Q: What does r2SCAN+rVV10 give for TlMnNbTe3 in P21/m?
A: The avg. Bader charge (Tl) is 0.49 e, the avg. Bader charge (Mn) is 0.69 e, the avg. Bader charge (Nb) is 1.17 e and the avg. Bader charge (Te) is -0.79 e.

Task: estimate the r2SCAN+U result for Ra₃EuTa₂O₉ in P-3m1.
Answer: mean Eu spin moment together with the spin it induces in its surroundings 6.99 μ_B

Task: estimate the r2SCAN+U result for LaW₄O₁₂ in Im-3m.
Answer: magnetic moment on the tungsten atom 0.09 μ_B

Q: What does r2SCAN meta-GGA give for Zr₅FeBi₃ in P-62m?
A: The net spin moment is 0.00 Bohr magnetons per atom.

Task: estimate the r2SCAN meta-GGA result for Sc₄Ru₂CuAl in R-3m.
Answer: g(EF) 0.51 per eV per atom

Q: What does r2SCAN+rVV10 give for C₁₁H₁₁NO₆ in P-1?
A: The number of electrons in occupied 2p states per N atom is 3.6 and the occupied N 2p band center relative to the valence band maximum is -6.73 eV.

Task: estimate the HSE06 hybrid DFT result for Ra2NpO2(PO4)2 in C2/m.
Answer: largest sphere-integrated Np moment magnitude 0.80 μ_B

Q: What does r2SCAN meta-GGA give for C14 Laves phase DyMg₂ (remark: metallic, and in good metals electrons carry most of the heat)?
A: The Wiedemann–Franz electronic thermal conductivity at 300 K is 15 W/(m·K), the B/G ratio is 1.80, the longitudinal sound velocity vL is 4.16 km/s, the shear-wave speed cs is 2.35 km/s, the mean sound velocity vm is 2.61 km/s, the Debye temperature θD is 263 K and the minimum lattice thermal conductivity κ_min is 0.56 W/(m·K).

Q: What does r2SCAN meta-GGA give for Sr₂NiZn₇ in P-4m2?
A: The EFG Vzz (Sr) is -0.24 ×10²¹ V/m², the η of the EFG at Sr is 0.86, the Sr NQCC (absolute value) is 1.77 MHz, the highest nuclear quadrupole resonance frequency of strontium is 0.277 MHz, the EFG Vzz (Ni) is 0.39 ×10²¹ V/m² and the η of the EFG at Ni is 0.00.

Q: What does r2SCAN meta-GGA give for Sr₄MgIn in C2/c?
A: The average QTAIM atomic volume of Sr is 31.3 Å3, the average QTAIM atomic volume of Mg is 63.8 Å3 and the average QTAIM atomic volume of In is 79.6 Å3.

Q: What does r2SCAN meta-GGA give for KLiSiP₂ in C2/m?
A: The avg. Bader charge (K) is 0.80 e, the avg. Bader charge (Li) is 0.85 e, the avg. Bader charge (Si) is 1.85 e and the avg. Bader charge (P) is -1.75 e.

Q: What does r2SCAN+U give for Mg₃Fe₄V₆O₂₄ in P-1?
A: The electron DOS mass mde is 16 m0, the CB effective density of states at 300 K is 1.6e+21 cm⁻³, the ΔE to next CB (same spin) is 0.01 eV, the effective mass of holes is 10 m0, the valence band DOS mass is 8.0 m0 and the effective density of states for holes at T = 300 K is 5.6e+20 cm⁻³.

Q: What does r2SCAN + SOC give for KTl(SeH)₂ in I4/m?
A: The energy separation of the spin-split valence bands is 0.00 meV, the spin-splitting coefficient αVB is 0.00 eV Å, the CB spin splitting is 0.00 meV and the conduction-band spin-splitting constant α is 0.00 eV Å.

Task: estimate the r2SCAN meta-GGA result for ZnBeS₂ in P3m1.
Answer: pressure coefficient of the band gap dE_g/dP -20.7 meV/GPa, calculated hydrostatic deformation potential of the gap (dE_g/dlnV) 1.76 eV, calculated volume deformation potential of the minimum direct band gap -4.00 eV and bulk modulus B 85.0 GPa

Q: What does r2SCAN+rVV10 give for Cs₂Rb₂BeSb₂ in R-3m?
A: The EFG Vzz (Cs) is 6.97 ×10²¹ V/m², the η of the EFG at Cs is 0.00, the Cs NQCC (absolute value) is 0.578 MHz, the highest nuclear quadrupole resonance frequency of cesium is 0.124 MHz, the EFG Vzz (Rb) is 0.35 ×10²¹ V/m² and the η of the EFG at Rb is 0.00.

Q: What does r2SCAN meta-GGA give for Pd5Pt4In4 in I4/m?
A: The real part of the dielectric constant at a wavelength of 633 nm is -7.3 and the imaginary part of the dielectric function at 633 nm is 16.

Task: estimate the r2SCAN meta-GGA result for HoB₁₂H₁₂ in C2/c.
Answer: net moment of the non-4f electrons 0.00 μB per formula unit

Q: What does r2SCAN meta-GGA give for RhSbSe in P2₁3?
A: The number of electrons in occupied 4d states per Rh atom is 8.3, the occupied Rh 4d band center relative to the valence band maximum is -2.35 eV, the number of electrons in occupied 5s states per Sb atom is 1.7, the occupied Sb 5s band center relative to the valence band maximum is -9.11 eV, the number of electrons in occupied 5p states per Sb atom is 3.0 and the occupied Sb 5p band center relative to the valence band maximum is -3.11 eV.

Task: estimate the r2SCAN meta-GGA result for EuZnPH in P6₃mc.
Answer: ΔHf -0.86 eV per atom

Q: What does r2SCAN meta-GGA give for Sc3PtGa2 in P4/mmm?
A: The C_abs/V of a small sphere in water (400–700 nm) is 17 μm²/μm³ and the C_abs/V of a small sphere in water (700–1350 nm) is 4.3 μm²/μm³.

Task: estimate the r2SCAN+U result for Li4Ni3Mn3Te2O16 in Cm.
Answer: ΔHf -1.73 eV per atom

Q: What does r2SCAN meta-GGA give for LaAgAuAl₂ in I-4m2?
A: The ε2 at 0.5 eV excluding the intraband (Drude) term is 52, the ε2 at 0.75 eV excluding the intraband (Drude) term is 37, the ε2 at 1 eV excluding the intraband (Drude) term is 25, the ε2 at 1.25 eV excluding the intraband (Drude) term is 18, the ε2 at 1.5 eV excluding the intraband (Drude) term is 15 and the ε2 at 2 eV excluding the intraband (Drude) term is 12.

Q: What does r2SCAN meta-GGA give for CaMg₂Pt in Pnma?
A: The EFG Vzz (Ca) is 3.41 ×10²¹ V/m², the η of the EFG at Ca is 0.82, the Ca NQCC (absolute value) is 3.36 MHz, the highest nuclear quadrupole resonance frequency of calcium is 0.669 MHz, the EFG Vzz (Mg) is 2.32 ×10²¹ V/m² and the η of the EFG at Mg is 0.73.

Q: What does r2SCAN meta-GGA give for Mg₂AgAu₄Sn in R-3m?
A: The unscreened Drude ħω_p is 7.05 eV, the lowest of the three principal unscreened plasma energies is 6.89 eV, the −Re(ε)/Im(ε) at a wavelength of 633 nm is 0.92, the solar absorptance of an opaque sample is 22 %, the fraction of daylight transmitted by a 10-nm-thick film is 18 % and the hyperbolic window width is 0.00 eV.